Calculated properties

When BeZn₄SeTe₄ (Imm2) (+1.5% (001) biaxial strain) is calculated with r2SCAN, the energy relative to the unstrained cell is 2.718 meV/atom and the mean in-plane stress, positive in tension is 1.090 GPa.
We ran r2SCAN+D3(BJ) on YLu2F3Br6 (C2/m) (-0.5% uniaxial strain along [001]) and found that its calculated smallest direct gap is 4.331 eV.
We ran r2SCAN on RhPt₂Zn (Cmmm) and found that its density of states within about 0.2 eV of the Fermi level is 0.726 states/eV per atom and its mean Fermi velocity is 5.434 10⁵ m/s.
We ran PET-OMat-S (machine-learned potential) on HfTi₂V₆Mn₃ (Immm) and found that its transverse speed of sound in a polycrystal is 2.873 km/s and its elastic Debye temperature is 400.1 K.
When Gd3Rb2TlS6 (C2/m) is calculated with HSE06, the calculated band gap is 2.90 eV.
When Mg₄RhAu (P4/mmm) is calculated with HSE12s, the volume is 17.8 Å³ per atom.
We ran LDA on BaCa₂C₃N₆ (C2/m) and found that its volume is 15.3 Å³ per atom.
We ran r2SCAN on LaPbSbO₆ (P312) and found that its volume is 14.9 Å³ per atom.
We ran rMS-RPBEl on Mg2MoO5 (Cmcm) and found that its energy of formation is -2.17 eV per atom.
We ran PBEsol on Si₃C (C2/m) and found that its volume is 14.6 Å³ per atom.
When TaRh₂Ni (P4/mmm) is calculated with OFR2, the calculated band gap is 0.00 eV.
When CsVOBrCl3 (P1) is calculated with r2SCAN, the energy of formation is -1.81 eV per atom.